DFT results

formula & space group & case & functional & remark & result \\
\hline
4H-silicon carbide & - & Mo$_\text{Si}$, in its lowest form at each charge & hybrid DFT (HSE06) & not checked against measurements & lowest eigenvalue of the elastic dipole tensor in charge state +2, with the Fermi level at the VBM (positive for lattice expansion) 0.3 eV; elastic dipole tensor, middle principal component, q = +2, E$_{F}$ at VBM, positive if the defect expands the lattice 10.7 eV; largest elastic dipole eigenvalue at charge +2, Fermi energy at the valence-band maximum (positive if the lattice expands) 10.7 eV \\
gas-phase reaction RuCpMe(CO)2 → RuCp(CO)2 + Me & - & - & a collision-limit estimate on ωB97M(2)//PBE0-D3(BJ) & not checked against measurements & upper bound on log10(k∞/s⁻¹) at 200 °C -8.5; upper bound on log10(k∞/s⁻¹) at 300 °C -3.8; upper bound on log10(k∞/s⁻¹) at 400 °C -0.4 \\
one Ca atom on free-standing monolayer 1H-NbS2 with two S vacancies, one in each face and as close as they can be & - & where it lands & rev-vdW-DF2 & - & net Bader charge of Ca 1.42 e; Hirshfeld spin moment of Ca 0.00 μB; total spin moment of the cell 0 μB; r$_{min}$(Ca–S) 2.69 angstrom; r$_{min}$(Ca–Nb) 3.22 angstrom \\
reaction of [Hf(OH)$_{4}$(H$_{2}$O)$_{2}$] with C$_{3}$H$_{6}$O$_{3}$ in water to give [Hf(C$_{3}$H$_{4}$O$_{3}$)(OH)$_{2}$(H$_{2}$O)$_{3}$] and H$_{2}$O & - & ligand, in any protonation state: L-lactate & ωB97M-V/SMD//B3LYP-D4 with 12 explicit outer waters & not checked against measurements, and ωB97M-V/SMD's mean absolute error on binding constants is 1.8 log units & log K at 25 °C 9.7; standard-state reaction Gibbs free energy (25 °C) -55.2 kJ mol⁻¹ \\
gaseous [W(NMe2)5]2 & - & - & PBE0-D3(BJ) & a ground state's spin is unsure & energy of the triplet relative to the singlet 0.0 kJ mol⁻¹ \\
surface reaction Al(CH$_{3}$)$_{3}$F* + TiF$_{3}$* → Al(CH$_{3}$)$_{2}$F* + Ti(CH$_{3}$)F$_{3}$* on the Al-terminated γ-TiAl(110) surface & - & - & harmonic transition-state theory on rev-vdW-DF2 & this method missed its lab check on barriers; a lower minimum lies just before the saddle & log10 of the forward rate constant in site⁻¹ s⁻¹ at 200 °C and unit coverages 6.6; log10 of the forward rate constant in site⁻¹ s⁻¹ at 300 °C and unit coverages 7.7; log10 of the forward rate constant in site⁻¹ s⁻¹ at 400 °C and unit coverages 8.4 \\
monoclinic hafnium oxide & P2$_{1}$/c, no. 14 & As$_\text{Hf}$, charge 0, spin 1/2, about C1 symmetry, nucleus: O with 1 As at 1.80 Å and 2 Hf at 2.16 to 2.21 Å, 1.8 Å from the atom with the most spin & hybrid DFT (HSE06) & this charge is never the stable one & atomic p spin population ρ$_{p}$ (PAW sphere) 0.082 electrons \\
clean Cu(111) & - & reaction [CH3S]* + Ru(tmm)(CO)3 → [CH3S]Ru(tmm)(CO)2* + CO (Ru(tmm)(CO)3 = tricarbonyl(trimethylenemethane)ruthenium) at a full inhibitor layer of methanethiol (bound by MeSH → CH3S* + ½ H2; 6.1 per nm²), 1.48 nm² cell & rev-vdW-DF2//r2SCAN+rVV10 & not checked against measurements; an unconfirmed saddle & ΔE‡ relative to the separated reactants 1.60 eV; barrier height measured from the adsorbed state 2.07 eV \\
β-silicon nitride & P6$_{3}$/m, no. 176 & Be$_\text{i}$ diffusion, path: the lowest for long-range travel along one line, charge +2 & hybrid DFT (HSE06) & a rival form or path lies close; not checked against measurements & migration volume (positive if pressure raises the barrier) -3.6 Å^3; biaxial strain sensitivity of the activation energy for migration, (001) plane, tension positive 53 meV/%; minimum strain derivative of the migration barrier over orientations, uniaxial stress along [100] (tensile strain positive) -30 meV/%; largest (most positive) strain coefficient of the migration energy among orientations, under uniaxial tension along [100] 82 meV/% \\
gaseous RuCp(CO)2 & - & name: dicarbonyl(cyclopentadienyl)ruthenium & binary-encounter-Bethe (BEB) theory on Hartree-Fock orbitals with an ωB97M-V threshold & not checked against measurements; Hartree-Fock's electronic state may differ from DFT's & k$_{iz}$ (Maxwellian, T$_{e}$ = 2 eV) 7.7e-16 m³/s; k$_{iz}$ (Maxwellian, T$_{e}$ = 3 eV) 4.8e-15 m³/s; k$_{iz}$ (Maxwellian, T$_{e}$ = 5 eV) 2.7e-14 m³/s; k$_{iz}$ (Maxwellian, T$_{e}$ = 10 eV) 1.3e-13 m³/s \\
ZrO$_{2}$ (polar orthorhombic, No. 29) doped with Y and Ta on 6.25% and 6.25% of the cation sites respectively & - & (001) film at 0% biaxial strain, one quasi-random Zr28Y2Ta2O64 cell, single domain, axis 1 the long one and 3 along the polarization as counted from fluorite & r2SCAN+rVV10 & not checked against measurements & stiffness coefficient C11 366 GPa; stiffness coefficient C22 383 GPa; stiffness coefficient C33 368 GPa; stiffness coefficient C23 125 GPa; stiffness coefficient C13 109 GPa; stiffness coefficient C12 143 GPa \\
single cobalt adatom on suspended monolayer PtSe$_{2}$ (1T polytype) without defects & - & - & RPBE on r2SCAN+rVV10 geometries & not checked against measurements & energy barrier for passing through the monolayer from the landing site 0.88 eV; barrier to cross the sheet from its most stable binding site 1.02 eV \\
thermal ALD of CoSi2 on Si-terminated CoSi2(111) from CoCp(CO)2, then Si2Cl6, then H2 & - & doses: 10 Pa for 2 s then 100 Pa for 10 s then 100 Pa for 10 s, with 5 s purges & a mean-field microkinetic model on optB88-vdW//rev-vdW-DF2 (worse than guessing on published processes) & this model missed its lab check; growth from the precursor alone may be false; the model has no sink for the precursor's carbon, so any that stays limits growth; self-limited growth, off the film's composition, with solid C favoured & net growth per cycle (GPC) of Co at 300 °C 0.38 atoms/nm²; net growth per cycle (GPC) of Si at 300 °C 0.36 atoms/nm²; net growth per cycle (GPC) of Co at 400 °C 1.2 atoms/nm²; net growth per cycle (GPC) of Si at 400 °C 0.58 atoms/nm² \\
amorphous InGaZnO4 (cooled at 3 K/ps) & - & Zn atom (neighbours O at 1.98, 1.99, 2.02 and 2.09 Å; H at 1.77 Å; nearest metal In at 2.97 Å; 1.77 Å from the defect) at interstitial H (charge 0; as H on metal; nearest metals Zn at 1.8 Å, Ga at 2.1 Å, Ga at 2.4 Å, Ga at 2.6 Å and Ga at 3.3 Å) & LAK on r2SCAN geometries & a learned potential made the glass; the structure isn't a minimum in HSE06; this form is never the stable one in HSE06 & l = 0 component of the spin population in the atom's PAW augmentation sphere -0.009 electrons; p-electron spin moment of the atom within its PAW sphere -0.002 electrons; d spin density integrated over the atom's PAW sphere 0.065 electrons \\
Lu-substituted wurtzite Ga$_{0.75}$Sc$_{0.25}$N (16.7% cation-site substitution) & - & stress-free, one quasi-random Ga28Sc12Lu8N48 cell & DFT (r2SCAN) & not checked against measurements & squared thickness-mode coupling factor k_t² 16.2 % \\
zinc blende GaN with Mg on 16.7% of the cation sites and Nb on 8.33% of the cation sites & - & stress-free, one quasi-random Ga36Mg8Nb4N48 cell & r2SCAN+rVV10 & the same calculation in HSE06 missed its lab check & calculated electronic band gap (counting any defect levels) 1.02 eV \\
AlN (wurtzite), Sr content 4.17% and Sn content 4.17% of cation sites & - & stress-free, one quasi-random Al44Sr2Sn2N48 cell, single domain & DFT (r2SCAN) & the same calculation in r2SCAN+rVV10 missed its lab check & 33 component of the piezoelectric strain tensor d 5.8 pm/V; 31 component of the piezoelectric strain tensor d -2.3 pm/V; 15 component of the piezoelectric strain tensor d -3.3 pm/V; clamped-film piezoelectric coefficient d33,f along c 4.38 pm/V \\
gaseous Nb(NtBu)Br & - & name: bromo(tert-butylimido)niobium & ωB97X-D3(BJ) & - & distance between Nb and N 1.730 angstrom; distance between Nb and Br 2.470 angstrom; Br–Nb–N angle 117 degrees \\
near-interface regular Hf–O bond, a-HfO$_{2}$ on a-In$_{3}$GaZn$_{2}$O$_{8}$ & - & 0.8 Å into the amorphous HfO2 from interface 1, total charge 0, reaction: Hf-O + H2 → Hf-H + H-O & RPBE & one path at one site in one model; not checked against measurements & relative energy of the initial state (zero: separated neutral site and H$_{2}$ gas molecule) 1.44 eV; energy of the transition state with respect to the neutral site plus free H$_{2}$ 2.05 eV; final-state energy on the reaction path, measured from the unreacted neutral site and isolated H$_{2}$ 1.52 eV \\
NH$_{2}$-covered Ir(211) & - & 1.09 nm² cell & optB88-vdW//rev-vdW-DF2 & at best metastable in rev-vdW-DF2; lies above a mixture of thinner and denser layers in rev-vdW-DF2 & E$_{f}$ per adsorbate at 16.4 nm⁻² (average, referenced to NH$_{3}$(g) and H$_{2}$(g)) 0.42 eV \\
wurtzite Zn0.67Mg0.33O with Li on 8.33% of the cation sites and compensating vacancies on 4.17% of the O sites & - & stress-free, one quasi-random Zn28Mg16Li4O46 cell & DFT (r2SCAN) & not checked against measurements & a 3.260 angstrom; unit-cell edge c 5.160 angstrom \\
gas-phase dissociative electron attachment e⁻ + Mg(vinyl)2 → Mg(vinyl) + C2H3⁻ & - & - & CCSD(T)//ωB97X-D3(BJ) & not checked against measurements & 0 K thermochemical limit for the reaction 2.45 eV \\
shorted FeCAP made of (001)-oriented Pca21 Hf$_{0.5}$Zr$_{0.5}$O$_{2}$ and Mo(110) electrodes & - & 8 cation planes thick, ordered alloy, bcc Mo strained to fit the film, single domain, polarization counted from cubic fluorite, with Si in place of all the outermost cations at its top interface, polarized toward the top interface, planes counted from the interface that the polarization points away from & r2SCAN+rVV10 & not checked against measurements; an interface reacted & layer-averaged cation Bader charge (cation layer 1) 2.43 e; layer-averaged cation Bader charge (cation layer 2) 2.67 e; layer-averaged cation Bader charge (cation layer 3) 2.67 e; layer-averaged cation Bader charge (cation layer 4) 2.67 e; layer-averaged cation Bader charge (cation layer 5) 2.67 e; layer-averaged cation Bader charge (cation layer 6) 2.67 e \\
Li (single atom) / free-standing 1L h-BN with one V_N & - & where it lands from above & r2SCAN+rVV10 & - & net Bader charge of Li 0.89 e; Hirshfeld spin moment of Li 0.00 μB; total spin moment of the cell 0 μB; r$_{min}$(Li–N) 2.15 angstrom; r$_{min}$(Li–B) 2.18 angstrom \\